Compound & Space group & System & Method & Remark & Result & measured \\
\hline
AgLaMgCa & P4mm, tetragonal & Cd on the Mg site, 1 in 8 & r²SCAN+SOC & doubtful: it includes the strain energy of another functional's geometry & substitution energy -0.56 eV & - \\
Hf4NbS10 & C2/m & Sb substituting for S (site 3 of 5), 1 in 30 & SevenNet-0 (machine-learned potential) & doubtful: it includes the strain energy of another functional's geometry & substitution energy 2.09 eV & - \\
GaIn$_{4}$PSb$_{4}$ & Cm, monoclinic & (010)-oriented surface, 4.5 Å film & HISS & - & ionisation energy 5.48 eV & - \\
ZnPd$_{4}$Sc$_{5}$ & P4/mmm, tetragonal & neutral antisite Sc on the Zn sublattice, 40-atom cell & DFT-r2SCAN & - & N(E) within ~0.4 eV of E$_{F}$ 0.787 states/eV per atom & - \\
geikielite (TiMgO$_{3}$) & R$\bar{3}$, rhombohedral & W on the Ti site, 1 in 8 & DFT-PBEsol & - & theoretical largest E$_{g}$ near the Fermi energy 3.192 eV; theoretical energy gap between occupied and unoccupied states 0.000 eV & undoped TiMgO3 (R-3): band gap 3.7 eV (298 K) \\
PtRh$_{3}$ & I4/mmm, tetragonal & (100)-oriented surface, 3.8 Å film & DFT-HSE06 & - & electron work function 5.38 eV & - \\
Ti6FeGe2 & P-62m & - & DFT (LDA) & - & N(E) within ~0.4 eV of E$_{F}$ 1.065 states/eV per atom & - \\
BiIn$_{2}$Ni$_{2}$ & P3m1, trigonal & (11$\bar{2}$0)-oriented surface, 4.4 Å film & DFT-PBEsol & - & theoretical band gap 0.00 eV & - \\
TaNbRh6Co6Al2 & Imm2 & - & DFT-PBEsol & - & theoretical band gap 0.00 eV & - \\
VSb$_{2}$Se$_{4}$ & C2/m, monoclinic & - & EV93 & - & theoretical energy gap between occupied and unoccupied states 0.176 eV & - \\
BaSrLa8Mg2 & I4/mmm & - & DFT-r2SCAN & - & D$_{calc}$ 4.991 g cm⁻³; avg. NN distance r$_{NN}$ 3.602 Å; a 5.449 Å; unit-cell parameter c 31.04 Å; average distance d$_{avg}$ from Sr to the 12 nearest atoms 4.059 Å; average distance d$_{avg}$ from Ba to the 12 nearest atoms 4.059 Å & - \\
Al$_{2}$CuCo$_{3}$ & P3m1, trigonal & (11$\bar{2}$0)-oriented surface, 5.2 Å film & DFT-r2SCAN & - & N(E) within ~0.2 eV of E$_{F}$ 0.615 states/eV per atom; spin polarization near the Fermi level -31.69 %; largest atomic spin magnetic moment 1.884 Bohr magnetons & - \\